DFT results

According to r²SCAN, MnBiO (R-3m, rhombohedral) has a theoretical band gap of 0.00 eV.